Computed values

Crystal, System, Method, Remark, Result
an isolated pair of neutral Ar and Rh atoms, "lowest electronic state found, classical scattering by the repulsive part of the potential, Ar striking Rh at rest, by laboratory energy", scalar-relativistic r2SCAN, not checked against measurements, nuclear stopping cross section (at 139 eV) 215 eV Å²; nuclear stopping cross section (at 416 eV) 400 eV Å²; nuclear stopping cross section (at 1388 eV) 719 eV Å²; nuclear stopping cross section (at 4165 eV) 1050 eV Å²
"Y–I pair (neutral atoms, isolated)", "lowest electronic state found, classical scattering by the repulsive part of the potential, Y striking I at rest, by laboratory energy", scalar-relativistic r2SCAN, not checked against measurements, nuclear stopping cross section (at 170 eV) 484 eV Å²; nuclear stopping cross section (at 510 eV) 879 eV Å²; nuclear stopping cross section (at 1701 eV) 1570 eV Å²; nuclear stopping cross section (at 5102 eV) 2500 eV Å²
"Se–Br pair (neutral atoms, isolated)", "lowest electronic state found, classical scattering by the repulsive part of the potential, Br striking Se at rest, by laboratory energy", scalar-relativistic r2SCAN, not checked against measurements, nuclear stopping cross section (at 201 eV) 438 eV Å²; nuclear stopping cross section (at 604 eV) 799 eV Å²; nuclear stopping cross section (at 2012 eV) 1440 eV Å²; nuclear stopping cross section (at 6035 eV) 2260 eV Å²
"Ru–Re pair (neutral atoms, isolated)", "lowest electronic state found, classical scattering by the repulsive part of the potential, Ru striking Re at rest, by laboratory energy", scalar-relativistic r2SCAN, not checked against measurements, nuclear stopping cross section (at 154 eV) 332 eV Å²; nuclear stopping cross section (at 463 eV) 686 eV Å²; nuclear stopping cross section (at 1543 eV) 1380 eV Å²; nuclear stopping cross section (at 4628 eV) 2330 eV Å²